transition-state theory on RPBE with r²SCAN+rVV10's prefactor run on a single W adatom on W(100) (remark: the same calculation in r2SCAN+rVV10 missed its lab check on barriers; probably depends on the cell's size; the prefactor is assumed, and may be tenfold off) finished: adatom-surface atom exchange rate per path at 25 °C = 1.9e-23 s⁻¹, adatom-surface atom exchange rate per path at 100 °C = 2.2e-16 s⁻¹, adatom-surface atom exchange rate per path at 250 °C = 2.5e-08 s⁻¹, adatom-surface atom exchange rate per path at 400 °C = 0.00072 s⁻¹
RPBE//rev-vdW-DF2 run on atomic I adsorbed on Si-terminated hexagonal MoSi2(10-11) (remark: the same calculation in rev-vdW-DF2 missed its lab check; the surface itself rearranges) finished: energy of adsorption (negative = exothermic) = -2.03 eV, reaction energy of formation from gaseous HI and gaseous H2 = -1.00 eV
PBEsol on r²SCAN geometries run on N1 Ta1 in No. 187, Mo_i defect (remark: not checked against measurements; a lower, disordered structure isn't counted) finished: dissolution energy of Mo, referenced to bulk Mo = 13.39 eV
hybrid DFT (HSE06) run on InGaZnO4 in P2/m, Sb on Ga's site, Ga and Zn ordered in rows, charge +1, spin 1/2, about Cs symmetry, nucleus: Ga with 5 O at 1.85 to 2.24 Å, 3.43 Å from the atom with the most spin, mean of 2 alike (remark: this charge is never the stable one; the isotropic part lacks core polarization) finished: gallium-69 hyperfine parameter along the principal axis of weakest coupling = 131 MHz, middle principal value of A(⁶⁹Ga) by magnitude = 131 MHz, ⁶⁹Ga principal hyperfine coupling constant (largest in magnitude) = 149 MHz
optB88-vdW//r²SCAN+rVV10 run on bare Mo(110), reaction MoCp2H2 → MoH(C5H5)2* + H* (MoCp2H2 = bis(cyclopentadienyl)dihydridomolybdenum), 1.12 nm² cell (remark: r2SCAN+rVV10 missed its lab check on barriers; a lower path may exist; the saddle may be that of another motion) finished: apparent activation energy relative to the separated reactants = -2.75 eV
ωB97M-V without VV10//ωB97X-D3(BJ) run on gaseous ScEtCl2, name: dichloro(ethyl)scandium (remark: not checked against measurements) finished: isotropic static electronic polarizability = 12.9 Å³
ωB97M-V//ωB97X-D3(BJ) run on electron-induced loss of a singly charged hydrogen cation from gas-phase SiH2Cl2 leaving neutral SiHCl2 and 2 free electrons (remark: not checked against measurements) finished: thermochemical threshold E_th(0 K) = 17.36 eV
RPBE//rev-vdW-DF2 run on dissociation of adsorbed SiCl2 into adsorbed SiCl and adsorbed Cl on the Ru/Si-terminated (110) surface of CsCl-type RuSi (remark: not checked against measurements) finished: ΔE_r (each adsorbed species calculated separately) = 0.52 eV
r²SCAN+rVV10 run on Hf(NEt2)4 adsorbed on TiN(111), with a full layer of O in the places of the next N, and H on one O in three, molecularly adsorbed at 0.62 per nm² (remark: an idealized termination; at best metastable, as a reacted form is lower in r2SCAN+rVV10) finished: sum of the net atomic Bader charges over the adsorbate = 0.13 e, adsorbate-induced work function change = -0.36 eV
HSE06 ΔSCF run on HfO2 film on the Ge(001) substrate, Hf atom (bonded to 5 O at 1.94 to 2.22 Å; 2.4 Å into the amorphous HfO2 from the interface) in a stack (remark: atoms' shifts narrowly missed their lab check; one small model of the interface; the frozen core made Hf's shifts 21% too large in test molecules) finished: ΔBE(Hf 4f) vs. the amorphous HfO2 interior mean = -0.42 eV
r²SCAN+rVV10 run on otherwise hydrogen-terminated Si(001) 2x1 surface, reaction Si2H6(g) → SiH3* + SiH3* (dissociative adsorption) at neighbouring atoms of two dimers in one row (bare Si and bare Si), 2.36 nm² slab cell finished: ΔZPE‡ (transition state minus adsorbed state) = -0.01 eV, ΔZPE of the transition state relative to the separated reactants = 0.01 eV, zero-point correction to E_ads before reaction = 0.02 eV, change in zero-point energy from the separated reactants to the product = 0.05 eV
ωB97M-V//ωB97X-D3(BJ) run on gaseous Mg(NH2)2, name: diamidomagnesium finished: Mg 3s character of the added electron's orbital in the geometry-optimised anion = 50 %, N 2s character of the added electron's orbital in the geometry-optimised anion = 6 %, N 2p character of the added electron's orbital in the geometry-optimised anion = 4 %, fraction of the relaxed anion's excess-electron orbital outside the occupied free-atom shells = 39 %, root-mean-square radius of the excess electron's orbital at the optimized anion geometry = 3.0 Å
scalar-relativistic MP2 run on iron–krypton neutral-atom pair in isolation, lowest potential curve found, separated-atom asymptote set to zero (remark: not checked against measurements; less sure, as one determinant describes the pair poorly; far from CCSD(T), as second order isn't enough) finished: pair interaction energy at an interatomic distance of 1.5 Å = 13.00 eV
rev-vdW-DF2 run on transition state for diffusion of O into the Al-terminated γ-TiAl(110) surface, indices of the four-atom cell, 1.5 O atoms/nm², between its most stable site on the surface and that up to 2.15 Å deep finished: maximal displacement magnitude among host atoms = 0.59 Å, host-lattice strain energy = 1.01 eV
optB88-vdW//r²SCAN+rVV10 run on amorphous Si2N2O (1.7 NH2/nm², 3.4 OH/nm², 3.4 NH/nm²), MoCl5 adsorbed on a full inhibitor layer of (dimethylamino)trimethylsilane (bound by SiMe3(NMe2) + H* → SiC3H9* + C2H7N; 2.5 per nm²), lateral cell area: 1.18 nm² (remark: not checked against measurements; one patch of a glass that a learned potential made; the slab has a lower form) finished: molecular adsorption energy (negative if bound) = -0.75 eV
r²SCAN ΔSCF run on amorphous Ga-Zn oxide (Ga:Zn = 2:1), nearest metal to an H on metal at an O vacancy holding one H (charge +1) (remark: not checked against measurements; a learned potential made the glass; without the cell's charged background, about 0.2 eV higher per unit of positive charge; some sites include a lasting rearrangement of the glass) finished: Ga 2p binding energy minus its mean value in the defect-free film (averaged over 6 Ga sites) = -0.12 eV, lowest Ga 2p chemical shift from the mean gallium binding energy in the defect-free film (6 sites where the atom is gallium) = -0.98 eV, Ga 2p binding energy minus its mean over Ga atoms in the defect-free film, highest of 6 sites where the atom in question is Ga = 0.46 eV